We ran PBE on α-quartz GeO2 (P3221) and found that its theoretical min. direct gap is 3.182 eV. In the lab, GeO2 (P3221) shows a band gap of 6.6 eV (hexagonal, quartz type).